DFT results

bare tetragonal SrTiO3(001), TiO2-ended, ordered monolayer of the alcohol C10H5F17O (R-OH → RO* + H*, R = 1H,1H,2H,2H-perfluorodecyl, H* on a surface anion), 3.3 molecules per nm², 1 per cell
functional: optB88-vdW on rev-vdW-DF2 geometries
remark: this kind of calculation missed its lab check; such changes were mostly too negative
vacuum level shift ΔE_vac on coating, excluding band bending: 0.48 eV